Computed values

When ordered Ga0.5Al0.5P (P-4m2, #115) is calculated with r2SCAN+rVV10, the heat of formation is -0.62 eV/atom. We ran r2SCAN meta-GGA on GaMg7 (Pmmn, #59) and found that its heat of formation is -0.04 eV/atom. We ran r2SCAN+rVV10 on AuAg7Pd4 (P1, #1) and found that its heat of formation is -0.09 eV/atom. When ZrScGe4 (Amm2, #38) is calculated with r2SCAN meta-GGA, the heat of formation is -0.61 eV/atom.